Calculated properties

## Zn₂SnGeO₆ (space group R3), neutral V_{Sn} center, 40-site supercell, all Δμ = 0 relative to the elemental phases
PET-OMat-S+D3(BJ) (machine-learned potential) results
energy of formation: 9.4 eV

## hexagonal Gd2O3 (space group P-3m1), (0001) surface, 17.9 Å film
PBE results
maximum local spin moment: 6.772 μ_B

## Sc₃InAlN₅ (space group I4mm), (110) facet, 6.7 Å thick layer
MS2 results
remark: doubtful: it includes the strain energy of another functional's geometry
surface energy γ: 1.1 J/m²

## Nb₃W₂C₂N₃ (space group P3m1), neutral Oᵢ center, 40-site supercell, all Δμ = 0 relative to the elemental phases
vdW-DF results
remark: doubtful: it includes the strain energy of another functional's geometry
energy of formation: 4.0 eV

## Ti₂VCN₂ (space group P-3m1)
PET-OMAD-S (machine-learned potential) results
enthalpy of formation: -1.4 eV atom⁻¹

## ordered Ta₀.₅Nb₀.₅Al₃ (space group C2/m), (010) facet, 5.7 Å thick layer
PBEsol results
mean nearest-neighbour distance: 2.693 Å
height difference between the highest and lowest nuclei in the film: 3.877 Å
minimum distance between any two atoms: 2.663 Å

## HfPt₂Se₅Te (space group Cm), (010) facet, 3.8 Å thick layer
r²SCAN results
calculated energy band gap: 0.6 eV

## ordered Si₀.₅Ge₀.₅ (space group Imm2), (010) facet, hydrogen-terminated film, 11.9 Å thick
PBEsol results
calculated E_g^dir: 0.944 eV